Simulation summary

Formula & Space group & Theory & Cell volume per atom [A^3/atom] \\
\hline
NaLuTi$_{2}$O$_{6}$ & #31 & DFT (r2SCAN) & 10.8 \\
Ba3PdSb2 & Pnma & DFT (r2SCAN) & 36.7 \\